Calculated properties

## Al6As4O15 in P-1, No. 2
r2SCAN results
cell volume per atom: 12.9 Å3/atom

## LiAlTiO4 in P4322
r²SCANh results
cell volume per atom: 9.7 Å3/atom